First-principles data

* amorphous 69.5SiO₂–19.8B₂O₃–10.8TiO₂ (mol%): r2SCAN (remark: a learned potential made the glass) low-frequency dielectric constant 4.08
* amorphous B45Si30Ca25 oxide: r2SCAN (remark: a learned potential made the glass) low-frequency dielectric constant 6.13
* amorphous Ge₈Se₉₂: r2SCAN (remark: a learned potential made the glass) low-frequency dielectric constant 7.87
* amorphous 86ZrO₂-14TiO₂ (mol%): r2SCAN (remark: a learned potential made the glass) low-frequency dielectric constant 23.1
* amorphous Ge₃₀Te₅₀Se₂₀: r2SCAN (remark: a learned potential made the glass) low-frequency dielectric constant 22.6
* amorphous Hf61La39 oxide: r2SCAN (remark: a learned potential made the glass) low-frequency dielectric constant 22.8
* amorphous 90TiO₂-10SiO₂ (mol%): r2SCAN (remark: a learned potential made the glass) low-frequency dielectric constant 28.8
* amorphous 81.7SiO₂–10.1Y₂O₃–8.3La₂O₃ (mol%): r2SCAN (remark: a learned potential made the glass) low-frequency dielectric constant 8.41